Computed values

Compound	Space group	Case	Method	Remark	Result
clean Ru(0001)	-	reaction RuCp2 → Ru(C5H5)* + C5H5* (dissociative adsorption), periodic surface cell, 1.01 nm²	rev-vdW-DF2//r2SCAN+rVV10	r2SCAN+rVV10 missed its lab check on barriers; a higher saddle may lie on the way; crowded by its periodic images; the saddle covers only a later part of the step; the saddle covers only part of the step; the saddle may be that of another motion	reverse barrier 0.69 eV
bare tetragonal SrTiO3(001), SrO-ended	-	ordered monolayer of the alcohol C10H5F17O (R-OH → RO* + H*, R = 1H,1H,2H,2H-perfluorodecyl, H* on a surface anion), 1.65 molecules per nm², 1 per cell	rev-vdW-DF2	this kind of calculation missed its lab check	monolayer thickness (from the uncoated surface's top atom to the molecules', not counting H) 8.4 Å
amorphous-phase TiSi2O6	-	one HCl molecule	transition-state theory on rev-vdW-DF2 on r2SCAN+rVV10 geometries	not checked against measurements; a learned potential made the glass; may hold only below about 10^5 Pa; for the intact gas, which may also react with the glass; uncertain by an order of magnitude or more; a real film may be far more permeable; in some cells counted from a lower form of the glass	log10 of the permeability in mol/(m s Pa) (dilute gas, 25 °C, median over 5 cells) -40.8
IrAl	Pm-3m	(111) surface, 15.5 Å slab, with a stepped cut in a cell of 4.23 × 7.33 Å, for the Al atom 0.52 Å below the outermost atom	r2SCAN	r2SCAN probably overstates the clean faces' magnetism	Bader charge 1.86 e; shortest Al-Ir distance 2.527 Å; atomic magnetic moment 0.00 μB
the transition state for diffusion of N into the Si-terminated ZrSi2(021) surface	-	axes c < a < b, 1.6 N atoms/nm², between its most stable site on the surface and that up to 2.58 Å deep	rev-vdW-DF2	-	distance from N to the nearest Zr 2.21 Å
O vacancy with added 2 H near the interface of SiO2 on the polar faces of 4H-SiC	-	2.6 Å into the amorphous SiO2 from interface 1, the Si face (0001) of 4H-SiC against SiO2	TASK	one site in one model; shallow levels aren't counted; includes a wider rearrangement of the stack; its rebonding leaves an atom further out short of a bond	stable charge with the Fermi level at the VBM of 4H-SiC 2 e; stable charge with the Fermi level at the CBM of 4H-SiC 0.00 e
wurtzite zinc oxide	-	Co incorporated on the Zn sublattice (Co_Zn), neutral charge state, spin moment 3 μB, defect density 1×10²⁰ cm⁻³	r2SCAN + T-matrix and Boltzmann transport	this method missed its lab check; leaves out scattering by the defect's spin or reorientation; the change in the bonds probably reaches beyond the atoms calculated; the longest shear waves are probably too slow	mean phonon-defect scattering rate from the force-constant change alone (0.5 THz) 0.0014 ns⁻¹; mean phonon-defect scattering rate from the force-constant change alone (1 THz) 0.017 ns⁻¹
magnesium-doped GaP (F-43m) with a dopant concentration of 7.7×10²⁰ atoms/cm³ (3.12% of the gallium replaced)	-	periodic dopants in the neutral charge state, lattice vectors of the r2SCAN-relaxed undoped host, spin-orbit effects omitted	HSE06 on r2SCAN geometries	not checked against measurements	dopant scattering potential for holes (rms matrix element times cell volume, between states 0.58 Å⁻¹ apart and 0.27 eV from the band edge) 46 eV Å³
wurtzite aluminum nitride	-	H-B pair (H_i–B_Al), spin-polarized, total moment 1 μB at charge state 0 and 0 μB at charge state -1, not the lowest-energy structure but a metastable one at charge state -1	r2SCAN + one-dimensional multiphonon theory with HSE06 coupling	one charge is never the lowest (negative U); such values missed their lab check badly, and real capture can be far faster	direct multiphonon capture cross-section at 300 K (electron capture at charge 0) 1.1e-15 cm²
diamond cubic Si	Fd-3m	Bi on Si's site next to interstitial N, in its lowest form at each charge	r2SCAN	-	lowest principal value of the elastic dipole (positive if it expands the crystal) (charge +2, Fermi level at the valence band top) 2.2 eV; middle principal value of the elastic dipole (positive if it expands the crystal) (charge +2, Fermi level at the valence band top) 15.7 eV; highest principal value of the elastic dipole (positive if it expands the crystal) (charge +2, Fermi level at the valence band top) 23.6 eV
amorphous phase of In-Ga-Zn-O with 10:1:1 cation stoichiometry	-	O atom (bonded to 3 In and 1 Zn; 3.51 Å from the defect) at interstitial H (charge +1; as a hydroxyl; nearest metals Zn at 2.5 Å, In at 2.8 Å, In at 2.9 Å, In at 3.0 Å and In at 3.0 Å)	HSE06 on r2SCAN geometries	such values missed their lab check; a learned potential made the glass; the structure isn't a minimum in HSE06; includes a lasting rearrangement of the glass	quadrupole coupling C_Q of ¹⁷O 3.55 MHz
a-SiO2 terminated by OSi(CH3)3 (2.1 nm⁻²) and OH (2.1 nm⁻²)	-	surface C atom (bonded to 3 H, and to C of the adsorbate; 1.0 Å above the adsorbate-free surface's top heavy atom) beside reacted EtCOOH (turned into C4H9O2 (with CH3 from the slab, on Si)), adsorbate coverage of 0.69 per nm²	r2SCAN ΔSCF on r2SCAN+rVV10 geometries	its lab check passed, but had no case like this; one small patch, and a learned potential made the glass; the surface is metastable, as it has a lower form; other products may be lower	core-level C 1s binding energy (from the vacuum level of the adsorbate-free surface, calibrated to one measured line) 289.68 eV
Pca2₁ HfO2 with 6.25% Sc on cation sites, compensated by vacancies on 1.56% of O sites	-	(111)-oriented film at -2% epitaxial strain, biaxial, one Hf30Sc2O63 special quasirandom structure, uniform switching in which polar layers become spacers and vice versa	r2SCAN+rVV10	-	mean travel of the anions relative to the cations 0.576 Å; effective charge of an anion over its travel -1.95 e
SiH3Cl on Si-terminated MnP-type RhSi(011) (cell axes b < a < c) pre-covered with 15.2 F/nm²	-	cell cross-section 1.58 nm^2	RPBE//rev-vdW-DF2	the same calculation in rev-vdW-DF2 missed its lab check on clean surfaces; the surface itself rearranges; the layer rearranges into a lower form than its reference; an adsorbed state may be short-lived; the layer has a lower arrangement that the search missed; may include a further rebuilding of the surface; the layer is metastable	adsorption energy (negative if bound) 0.12 eV
aqueous half-reaction [Cu(NH3)4(H2O)]³⁺ + H2O + e⁻ ⇌ [Cu(NH3)4(H2O)2]²⁺	-	-	ωB97M-V/SMD//B3LYP-D4 with no outer waters and a literature proton hydration energy	this method missed its lab check; the method's mean absolute error on like measurements is 0.49 V	standard reduction potential vs SHE 2.58 V
tetragonal (P42/nmc) HfO2 with La on 12.5% of the cation sites, Si on 6.25% of the cation sites and compensating vacancies on 3.12% of the O sites	-	stress-free, one quasi-random Hf26La4Si2O62 cell	LDA	not checked against measurements; the tetragonal cell is distorted, and is tetragonal only on average	shortest edge of the pseudocubic cell 5.075 Å; middle edge of the pseudocubic cell 5.116 Å; longest edge of the pseudocubic cell 5.124 Å
acid hydrolysis of the Si–F bond in Si(OH)3-F by aqueous H3O⁺	-	1 extra explicit H2O, 1 M etchant, associative mechanism	r2SCAN-D4/SMD//B3LYP-D4	this method missed its lab check; with so few waters the separated reactants lie too high, so the etchant seems too reactive	Gibbs energy of the reactant complex relative to the separated reactants (25 °C) 25.2 kJ/mol; Gibbs energy of the first transition state relative to the separated reactants (Si-O forms, 25 °C) 64.1 kJ/mol; Gibbs energy of the intermediate relative to the separated reactants (adduct, 25 °C) 58.7 kJ/mol; Gibbs energy of the second transition state relative to the separated reactants (Si-F breaks and H transfer, 25 °C) 113.4 kJ/mol; Gibbs energy of the product complex relative to the separated reactants (25 °C) 72.4 kJ/mol
4H-silicon carbide	-	vanadium incorporated on the Si sublattice complexed with F incorporated on the C sublattice, 4H polytype, charge +1, spin 3/2, on the hexagonal site of C and the quasi-cubic site of Si, about C1 symmetry, nucleus: C with 3 Si at 1.85 to 1.86 Å and 1 V at 2.03 Å, 2.03 Å from the atom with the most spin	DD-PBE0 on HSE06 geometries	this charge is never the stable one; a state with opposed spins is lower; the ground state is unsure	isotropic ¹³C hyperfine coupling a -10.3 MHz; axial ¹³C hyperfine coupling b (A∥ = a + 2b) 0.25 MHz; net spin on the atom (in its Voronoi cell) -0.007 electrons
RuO4 on an otherwise clean Pt(111) surface	-	coverage 0.94 × 10¹⁴ cm⁻², molecular state	r2SCAN+rVV10	-	net Bader charge on the adsorbate -0.78 e; work function change on adsorption 0.27 eV
fluorinated α-Al2O3(0001) with 10.2 F/nm²	-	ligand transfer F* + Al(C2H5)3 → C2H5* + AlF(C2H5)2, which hands C2H5 to a top Al atom (originally bonded to 2 O and 2 F), 1.37 nm^2 surface supercell	r2SCAN+rVV10	the starting site has a lower form	zero-point correction to the activation barrier (from the adsorbed state) -0.03 eV; zero-point correction to the transition-state energy (relative to the separated reactants) 0.04 eV; zero-point correction to the adsorption energy before reaction 0.08 eV; zero-point correction to the reaction energy (from the separated reactants to the separated products) 0.02 eV
monoclinic hafnium oxide	-	W-Sn pair (W_Hf–Sn_Hf), charge -2, spin 1, about C1 symmetry, nucleus: Sn with 4 O at 2.16 to 2.47 Å, part of the defect, 3.25 Å from the atom with the most spin	r2SCAN on HSE06 geometries	-	net spin on the atom (in its Voronoi cell) 0.003 electrons
H_O in a-InMgO (In:Mg = 5:1)	-	6 electron-trapping sites sampled, Fermi level at the CBM	HISS	a learned potential made the glass; not checked against measurements	share of sites whose stable charge is +1 100 %
aqueous [NbO(C2H3O2)(C2H4O2)(OH)2(H2O)]	-	distorted octahedral, singlet, ligand bound by 2 carboxyl O, protonated at carboxyl O; ligand, in any protonation state: acetate	ωB97M-V/SMD//B3LYP-D4 with no outer waters	-	HOMO energy -10.804 eV; LUMO energy (may be a diffuse state) 0.679 eV; continuum solvation energy -104.5 kJ/mol; dipole moment 5.82 D
a free-standing (001) film of 6 cation layers cut from antipolar orthorhombic (Pbca) ZrO2	-	indexed on a 10.1 × 5.3 × 5.1 Å cell, bare, doped with 2 Y for Zr and 1 O vacancy per 53 Å² cell, dopants in the outermost cation layer	PBEsol on r2SCAN+rVV10 geometries	the same calculation in r2SCAN+rVV10 missed its lab check; includes a lasting rearrangement of the host; the doped film is only metastable with the dopants in the middle; includes a rearrangement of a face with the dopants in the middle	segregation energy from the film's middle (negative if favorable) -0.505 eV per Y
zinc-blende cadmium telluride	-	interstitial O atom (O_i)	HSE06	a lower state may be missing; spin-orbit coupling matters here, and is left out; a charge may not be stable; this method missed its lab check	transition level above valence band (0/-2) 1.33 eV; transition level below conduction band (0/-2) 0.25 eV
Ge(110) surface with its remaining dangling bonds terminated by H	-	reaction I* + H* → HI(g) (recombinative desorption) at two top atoms that face each other across a trough (Ge-I and Sn-H), periodic surface cell, 1.36 nm²	r2SCAN+rVV10	-	zero-point correction to the reaction energy (to the separated products) -0.07 eV
a Ga vacancy near the interface of Al2O3 on Ga-terminated GaAs(001)	-	3.2 Å into the GaAs from interface 1, the upper cation-terminated (001) face of GaAs against Al2O3, at a site bonded to 4 As	TASK	one site in one model; shallow levels aren't counted; includes a wider rearrangement of the stack; the defect moves or rebonds away from this site	stable charge with the Fermi level at the VBM of GaAs 3 e; stable charge with the Fermi level at the CBM of GaAs -3 e
reaction Al(C2H5)* → Al* + C2H5* on Al-terminated Al3Ti(110) precovered with 10.7 C per nm²	-	cell cross-section 1.4 nm^2	r2SCAN+rVV10//rev-vdW-DF2	this method puts whole depositions too far uphill; the surface itself rearranges; the layer rearranges into a lower form than its reference; the layer has a lower arrangement that the search missed; may include a further rebuilding of the surface	reaction energy (each species adsorbed separately) -0.29 eV
the reaction Si2Cl6* → SiCl2SiCl3* + Cl* on Si-terminated PtSi(011) (axes b < a < c) precovered with 5.7 Cl per nm²	-	1.58 nm² cell	harmonic transition-state theory on optB88-vdW//rev-vdW-DF2	the same calculation in rev-vdW-DF2 missed its lab check on clean surfaces' barriers; the surface itself rearranges; DFT didn't follow the whole path; may be too fast, as any rise to the separated fragments isn't counted	log10 of the forward rate constant in s⁻¹ (200 °C) -10.5; log10 of the forward rate constant in s⁻¹ (300 °C) -6.7; log10 of the forward rate constant in s⁻¹ (400 °C) -3.9; log10 of the reaction probability per collision from the gas (300 °C, if the layer doesn't block it) -19.7
non-crystalline In-Zn oxide of metal composition In:Zn = 1:3	-	O atom (bonded to 1 In and 3 Zn; 2.64 Å from the defect) at an O vacancy holding two H (charge +2; as one H on metal and a hydroxyl; the missing O was bonded to 1 In and 3 Zn; nearest metals In at 1.9 Å, Zn at 2.2 Å, Zn at 2.2 Å, Zn at 2.3 Å and In at 3.3 Å)	r2SCAN	not checked against measurements; a learned potential made the glass; without the cell's charged background, about 0.2 eV higher per unit of positive charge; with the core hole its sign may differ	initial-state O 1s binding-energy shift (relative to its element's mean in the defect-free film) 0.09 eV; initial-state O 1s binding-energy shift (relative to the same atom without the defect) -0.34 eV
amorphous Ga-Zn oxide (Ga:Zn = 2:1)	-	O atom (of a hydroxyl; neighbours Ga at 2.00 Å (which has 5 O), Ga at 2.14 Å (5 O), Zn at 2.15 Å (4 O); H at 0.976 Å; 0.98 Å from the defect) at interstitial H (charge -1; as a hydroxyl; nearest metals Ga at 2.5 Å, Zn at 2.6 Å, Ga at 2.7 Å, Zn at 2.7 Å and Zn at 2.9 Å)	r2SCAN	such values missed their lab check; a learned potential made the glass; metals trap two of the electrons; includes a lasting rearrangement of the glass	quadrupole coupling C_Q of ¹⁷O -5.75 MHz; field-gradient asymmetry η 0.46
chlorine substituting for oxygen in amorphous indium gallium zinc oxide (In:Ga:Zn = 4:1:1)	-	site-averaged value	r2SCAN	a learned potential made the glass; not checked against measurements; the sites that gave a value needn't be typical	reaction energy of filling the O vacancy (negative if favourable) (from ½Cl2, charge +2 when empty and +1 when filled, Fermi level at the conduction band minimum) -1.18 eV